BeFeK₂H₆ (space group P-3m1, No. 164), non-spin-polarized | r2SCAN | atomic volume: 11 Å^3/atom